DFT results

crystal  symmetry  method  result
SnC5ONH4SCl  P-1, triclinic  r²SCAN+rVV10  field gradient Vzz (O) 25.8 ×10²¹ V/m²; field gradient's asymmetry (O) 0.03; quadrupole coupling size (O) 16.0 MHz; highest NQR line (O) 4.80 MHz; field gradient Vzz (S) 18.7 ×10²¹ V/m²; field gradient's asymmetry (S) 0.17
Tl2ReBr2Cl4  I4/mmm  r²SCAN+rVV10  field gradient Vzz (Br) 27.2 ×10²¹ V/m²; field gradient's asymmetry (Br) 0.00; quadrupole coupling size (Br) 203 MHz; highest NQR line (Br) 101 MHz; field gradient Vzz (Cl) 12.9 ×10²¹ V/m²; field gradient's asymmetry (Cl) 0.03
LiSbO3  Pnna, orthorhombic  DFT (r2SCAN)  field gradient Vzz (Li) -0.126 ×10²¹ V/m²; field gradient's asymmetry (Li) 0.03; quadrupole coupling size (Li) 0.122 MHz; highest NQR line (Li) 0.061 MHz; field gradient Vzz (Sb) -5.56 ×10²¹ V/m²; field gradient's asymmetry (Sb) 0.33
YBiTe  I4/mmm, tetragonal  r²SCAN+rVV10  field gradient Vzz (Y) -0.53 ×10²¹ V/m²; field gradient's asymmetry (Y) 0.00; field gradient Vzz (Bi) -87.6 ×10²¹ V/m²; field gradient's asymmetry (Bi) 0.24; quadrupole coupling size (Bi) 894 MHz; highest NQR line (Bi) 148 MHz
K4NaCe3S8  R-3m  r²SCAN+rVV10  field gradient Vzz (Na) 0.35 ×10²¹ V/m²; field gradient's asymmetry (Na) 0.00; quadrupole coupling size (Na) 0.888 MHz; highest NQR line (Na) 0.444 MHz
VW5Cr4  P4/mmm, tetragonal  DFT (r2SCAN)  field gradient Vzz (V) 1.31 ×10²¹ V/m²; field gradient's asymmetry (V) 0.00; quadrupole coupling size (V) 1.65 MHz; highest NQR line (V) 0.354 MHz
LiCa2Pd3  R-3m, rhombohedral  DFT (r2SCAN)  field gradient Vzz (Li) -0.21 ×10²¹ V/m²; field gradient's asymmetry (Li) 0.00; quadrupole coupling size (Li) 0.203 MHz; highest NQR line (Li) 0.101 MHz; field gradient Vzz (Ca) -0.46 ×10²¹ V/m²; field gradient's asymmetry (Ca) 0.00
MnPtGe  Pnma, orthorhombic  DFT (r2SCAN)  field gradient Vzz (Mn) 2.67 ×10²¹ V/m²; field gradient's asymmetry (Mn) 0.16; quadrupole coupling size (Mn) 21.3 MHz; highest NQR line (Mn) 6.37 MHz; field gradient Vzz (Ge) 5.93 ×10²¹ V/m²; field gradient's asymmetry (Ge) 0.90
Li4Y3BiS8  R-3m, rhombohedral  DFT (r2SCAN)  field gradient Vzz (Y) -0.88 ×10²¹ V/m²; field gradient's asymmetry (Y) 0.79; field gradient Vzz (Bi) -1.42 ×10²¹ V/m²; field gradient's asymmetry (Bi) 0.00; quadrupole coupling size (Bi) 14.5 MHz; highest NQR line (Bi) 2.41 MHz
delta-BiB3O6  -  DFT (r2SCAN)  field gradient Vzz (Bi) -21.4 ×10²¹ V/m²; field gradient's asymmetry (Bi) 0.32; quadrupole coupling size (Bi) 218 MHz; highest NQR line (Bi) 36.0 MHz
La2PdGa3  Fmmm, orthorhombic  DFT (r2SCAN)  field gradient Vzz (Pd) 19.1 ×10²¹ V/m²; field gradient's asymmetry (Pd) 0.06; quadrupole coupling size (Pd) 304 MHz; highest NQR line (Pd) 91.1 MHz
LiAg(NO3)2  C2/c, monoclinic  DFT (r2SCAN)  field gradient Vzz (Li) -0.033 ×10²¹ V/m²; field gradient's asymmetry (Li) 0.24; quadrupole coupling size (Li) 0.032 MHz; highest NQR line (Li) 0.016 MHz; field gradient Vzz (Ag) 4.01 ×10²¹ V/m²; field gradient's asymmetry (Ag) 0.87
Co3RhPt4  Pmma, orthorhombic  DFT (r2SCAN)  field gradient Vzz (Rh) -4.05 ×10²¹ V/m²; field gradient's asymmetry (Rh) 0.43
PdIn6Ga2O8  Fm-3m  DFT (r2SCAN)  field gradient Vzz (O) 5.49 ×10²¹ V/m²; field gradient's asymmetry (O) 0.00; quadrupole coupling size (O) 3.40 MHz; highest NQR line (O) 1.02 MHz
Sc12Fe6Ga  Im-3, cubic  DFT (r2SCAN)  field gradient Vzz (Sc) -2.92 ×10²¹ V/m²; field gradient's asymmetry (Sc) 0.03; quadrupole coupling size (Sc) 15.6 MHz; highest NQR line (Sc) 3.33 MHz; field gradient Vzz (Fe) -5.38 ×10²¹ V/m²; field gradient's asymmetry (Fe) 0.42
Ra2LaAg5S6  C2/m, monoclinic  r²SCAN+rVV10  field gradient Vzz (Ra) 5.45 ×10²¹ V/m²; field gradient's asymmetry (Ra) 0.05; field gradient Vzz (La) 4.29 ×10²¹ V/m²; field gradient's asymmetry (La) 0.93; quadrupole coupling size (La) 21.4 MHz; highest NQR line (La) 4.16 MHz
Sr2Au3Zn5  P-4m2, tetragonal  DFT (r2SCAN)  field gradient Vzz (Sr) 2.92 ×10²¹ V/m²; field gradient's asymmetry (Sr) 0.28; quadrupole coupling size (Sr) 21.5 MHz; highest NQR line (Sr) 3.56 MHz
Ac2MgHfO6  P21/c  DFT (r2SCAN)  field gradient Vzz (Hf) -3.18 ×10²¹ V/m²; field gradient's asymmetry (Hf) 0.87; quadrupole coupling size (Hf) 259 MHz; highest NQR line (Hf) 51.1 MHz
La4Ni2Ag3  P2/m, monoclinic  DFT (r2SCAN)  field gradient Vzz (Ni) 5.42 ×10²¹ V/m²; field gradient's asymmetry (Ni) 0.40; quadrupole coupling size (Ni) 21.2 MHz; highest NQR line (Ni) 10.9 MHz
Ca2Ir3ZnSi4  P-4m2, tetragonal  DFT (r2SCAN)  field gradient Vzz (Ca) 1.72 ×10²¹ V/m²; field gradient's asymmetry (Ca) 0.36; quadrupole coupling size (Ca) 1.70 MHz; highest NQR line (Ca) 0.359 MHz; field gradient Vzz (Zn) 1.98 ×10²¹ V/m²; field gradient's asymmetry (Zn) 0.00
Y2Ru3Rh  R-3m, rhombohedral  DFT (r2SCAN)  field gradient Vzz (Rh) -6.86 ×10²¹ V/m²; field gradient's asymmetry (Rh) 0.00
Cs3Ca2PbI9  P-3m1, trigonal  r²SCAN+rVV10  field gradient Vzz (Ca) 0.029 ×10²¹ V/m²; field gradient's asymmetry (Ca) 0.00; quadrupole coupling size (Ca) 0.029 MHz; highest NQR line (Ca) 0.006 MHz; field gradient Vzz (Pb) -0.23 ×10²¹ V/m²; field gradient's asymmetry (Pb) 0.00
Ca2Pd3ZnSn4  P-4m2, tetragonal  DFT (r2SCAN)  field gradient Vzz (Ca) 1.16 ×10²¹ V/m²; field gradient's asymmetry (Ca) 0.28; quadrupole coupling size (Ca) 1.14 MHz; highest NQR line (Ca) 0.243 MHz; field gradient Vzz (Zn) -1.04 ×10²¹ V/m²; field gradient's asymmetry (Zn) 0.00
KTlSO4  P2_1/m, monoclinic  DFT (r2SCAN)  field gradient Vzz (S) -0.32 ×10²¹ V/m²; field gradient's asymmetry (S) 0.97; quadrupole coupling size (S) 0.540 MHz; highest NQR line (S) 0.309 MHz
MoMn2GeN  P4/mmm, tetragonal  DFT (r2SCAN)  field gradient Vzz (N) -2.49 ×10²¹ V/m²; field gradient's asymmetry (N) 0.00; quadrupole coupling size (N) 1.23 MHz; highest NQR line (N) 0.923 MHz
K3NaMg2Pb2  Pm  DFT (r2SCAN)  field gradient Vzz (Na) 0.62 ×10²¹ V/m²; field gradient's asymmetry (Na) 0.97; quadrupole coupling size (Na) 1.56 MHz; highest NQR line (Na) 0.894 MHz; field gradient Vzz (Mg) -3.66 ×10²¹ V/m²; field gradient's asymmetry (Mg) 0.04
TlPbAcBr6  P4_2nm, tetragonal  r²SCAN+rVV10  field gradient Vzz (Tl) 3.03 ×10²¹ V/m²; field gradient's asymmetry (Tl) 0.31; field gradient Vzz (Pb) -3.77 ×10²¹ V/m²; field gradient's asymmetry (Pb) 0.16; field gradient Vzz (Ac) 7.97 ×10²¹ V/m²; field gradient's asymmetry (Ac) 0.68
AgScS2  P-3m1, trigonal  DFT (r2SCAN)  field gradient Vzz (S) 1.18 ×10²¹ V/m²; field gradient's asymmetry (S) 0.00; quadrupole coupling size (S) 1.99 MHz; highest NQR line (S) 0.994 MHz
YTe2S  Cmcm  r²SCAN+rVV10  field gradient Vzz (Y) -5.59 ×10²¹ V/m²; field gradient's asymmetry (Y) 0.00; field gradient Vzz (S) -4.59 ×10²¹ V/m²; field gradient's asymmetry (S) 0.16; quadrupole coupling size (S) 7.70 MHz; highest NQR line (S) 3.87 MHz
YNi2SbO6  R3, rhombohedral  r²SCAN+U  field gradient Vzz (Y) 5.02 ×10²¹ V/m²; field gradient's asymmetry (Y) 0.00; field gradient Vzz (Sb) 1.42 ×10²¹ V/m²; field gradient's asymmetry (Sb) 0.00; quadrupole coupling size (Sb) 18.6 MHz; highest NQR line (Sb) 5.59 MHz
GeF3  R-3, rhombohedral  DFT (r2SCAN)  field gradient Vzz (F) 15.1 ×10²¹ V/m²; field gradient's asymmetry (F) 0.18
CaSn3Se4  Pm  r²SCAN+rVV10  field gradient Vzz (Ca) -0.59 ×10²¹ V/m²; field gradient's asymmetry (Ca) 0.42; quadrupole coupling size (Ca) 0.578 MHz; highest NQR line (Ca) 0.122 MHz